{"formula": "VRuAg2", "sg": "P4/nmm", "case": "neutral Ru on the Ag site (next to 8 Ag and 4 Ru), cell size N_atoms = 32", "xc": "PBEsol", "density of states within about 0.4 eV of the Fermi energy [states/eV per atom]": 0.581}
{"formula": "Ti2IrGe2", "sg": "P4/mnc", "xc": "r2SCAN+SOC", "density of states within about 0.4 eV of the Fermi energy [states/eV per atom]": 0.644}
{"formula": "(11-20) LiMgH3 surface", "sg": "R-3", "case": "5.0 Å thick", "xc": "HSE06", "theoretical bandgap energy [eV]": 3.8}
{"formula": "ordered In0.5Al0.5P0.5Sb0.5", "sg": "P3m1", "xc": "HSE06", "density of states within about 0.4 eV of the Fermi energy [states/eV per atom]": 0.032, "GH [GPa]": 31.76, "Hill-averaged Young's modulus [GPa]": 80.81, "elastic tensor component C11 [GPa]": 101.1, "elastic tensor component C12 [GPa]": 37.75, "elastic tensor component C13 [GPa]": 31.24}
{"formula": "CaCl2", "case": "thin (101)-oriented layer, roughly 14 Å in thickness, outermost Cl sites occupied by I", "xc": "PBEsol", "CBM depth below vacuum [eV]": 2.7}
{"formula": "OsHCl6", "sg": "C2/m", "xc": "LDA", "theoretical bandgap energy [eV]": 0.0}
{"formula": "As2Se3", "sg": "P-3m1", "case": "2D sheet, 1L", "experiment": "bulk As2Se3 (phase not stated): smallest direct gap = 2.2 eV (single crystal, optical absorption and photoconduction)", "xc": "HISS", "theoretical lowest direct bandgap [eV]": 1.624, "reciprocal of the direction-averaged inverse hole effective mass [m_0]": 0.463}
{"formula": "MgV2Ir3", "sg": "P4/mmm", "case": "(110) surface, 9.9 Å film", "xc": "r2SCAN+SOC", "workfunction [eV]": 4.7}
{"formula": "(10-11) Ca4Ga2Al surface", "sg": "R-3m", "case": "13.1 Å thick", "xc": "HSE06", "remark": "doubtful: it includes the strain energy of another functional's geometry", "surface energy [J m-2]": 0.9}
{"formula": "TiCoP", "sg": "Pnma", "case": "(001) surface, 10.2 Å film", "xc": "r2SCAN+rVV10", "workfunction [eV]": 3.8}
{"formula": "δ′-SrSiO3", "sg": "P21/c", "case": "Ga substituting for Si (site 1 of 2), 1 in 8", "xc": "optB88-vdW", "theoretical largest energy gap near the Fermi level [eV]": 4.444, "theoretical HOMO-LUMO gap [eV]": 0.131}
{"formula": "gurimite (Ba3V2O8)", "case": "Hf at the vanadium position, 1 in every 4 substituted", "xc": "HSE06", "remark": "doubtful: it includes the strain energy of another functional's geometry", "energy of substitution [eV]": 2.5}
{"formula": "(110) L21 HfNi2Sn surface", "case": "8.8 Å thick", "xc": "r2SCAN+rVV10", "workfunction [eV]": 4.3}
{"formula": "(100) Zr4N3 surface", "sg": "I4/mmm", "case": "6.8 Å thick", "xc": "LDA", "density of states within about 0.2 eV of the Fermi energy [states/eV per atom]": 0.506}
{"formula": "(100) Ru3Rh surface", "sg": "Imm2", "case": "8.1 Å thick", "xc": "HSEsol", "density of states within about 0.2 eV of the Fermi energy [states/eV per atom]": 0.953}
{"formula": "(110) Y3Te2Se surface", "sg": "I4/mmm", "case": "8.9 Å thick", "xc": "PBEsol", "surface energy [J m-2]": 0.5}